Rb2S (Pnma) by r2SCAN -> magnetic moment 0.00 μB per atom
Cu$_{2}$MnBr$_{4}$ (I$\bar{4}$2m) by r2SCAN+U+rVV10 (remark: the magnetic order is undecided) -> magnetic moment 0.00 μB per atom
Ag$_{2}$MnPdF$_{6}$ (P4/mmm) by r2SCAN+U -> magnetic moment 0.00 μB per atom
RbCr$_{5}$Te$_{8}$ (C2/m) by r2SCAN -> magnetic moment 1.07 μB per atom
SBrCl$_{3}$ (I$\bar{4}$3m) by r2SCAN+D4 -> magnetic moment 0.00 μB per atom
ordered Cs$_{0.5}$K$_{0.5}$H (R$\bar{3}$m) by r2SCAN+rVV10 -> magnetic moment 0.00 μB per atom
Ca$_{2}$PuF$_{7}$ (Immm) by r2SCAN -> magnetic moment 0.00 μB per atom
RbNaFe2O4 (C2) by PBE -> magnetic moment 0.00 μB per atom
C5H4Se3 (Cmc21) by r2SCAN+D4 -> magnetic moment 0.00 μB per atom
BaSrPt2O6 (P3m1) by r2SCAN -> magnetic moment 0.00 μB per atom
K$_{2}$Al$_{2}$Sb$_{2}$O$_{7}$ (P$\bar{3}$m1) by r2SCAN+rVV10 -> magnetic moment 0.00 μB per atom
Ca$_{4}$SbAsO (I4mm) by r2SCAN -> magnetic moment 0.00 μB per atom
Li$_{2}$TlCuO$_{3}$ (P3m1) by r2SCAN -> magnetic moment 0.00 μB per atom
K$_{4}$CaSb$_{2}$ (P$\bar{4}$m2) by PBE -> magnetic moment 0.00 μB per atom
Mn$_{2}$BeB$_{5}$ (Cm) by r2SCAN -> magnetic moment 0.00 μB per atom
NiAl$_{3}$ (Cmcm) by r2SCAN -> magnetic moment 0.00 μB per atom
hexagonal Pt3Th6Ba (#186) by r2SCAN -> magnetic moment 0.00 μB per atom
Sc$_{6}$Ru$_{2}$In (Immm) by r2SCAN -> magnetic moment 0.00 μB per atom
Mn2FeO6 (P3) by r2SCAN+U -> magnetic moment 0.00 μB per atom
CuFeI4 (I-42m) by r2SCAN+rVV10 -> magnetic moment 0.00 μB per atom
VOsSi (Pnma) by r2SCAN -> magnetic moment 0.00 μB per atom
LiMnAuGa (F$\bar{4}$3m) by r2SCAN -> magnetic moment 1.02 μB per atom
Li$_{2}$BaMn$_{2}$As$_{3}$ (P$\bar{4}$m2) by r2SCAN -> magnetic moment 1.12 μB per atom
HgAuSBr (P2$_{1}$/m) by r2SCAN -> magnetic moment 0.00 μB per atom
Si$_{3}$N$_{4}$ (P2/m) by r2SCAN -> magnetic moment 0.00 μB per atom
TiRuO$_{4}$ (P$\bar{4}$2$_{1}$m) by r2SCAN+U -> magnetic moment 0.00 μB per atom
Tl$_{2}$ThCl$_{6}$ (Fm$\bar{3}$m) by r2SCAN -> magnetic moment 0.00 μB per atom
Fe4Co8Ge3Si (Pm-3m) by r2SCAN -> magnetic moment 1.50 μB per atom
Li$_{4}$RuO$_{5}$ (I4/m) by r2SCAN -> magnetic moment 0.00 μB per atom
LaTaOs4Ge3 (I4mm) by r2SCAN -> magnetic moment 0.00 μB per atom
Mn$_{3}$Si$_{2}$F$_{6}$ (R$\bar{3}$m) by r2SCAN+U -> magnetic moment 0.00 μB per atom
Ba$_{2}$HgAs$_{2}$ (Ibam) by r2SCAN+rVV10 -> magnetic moment 0.00 μB per atom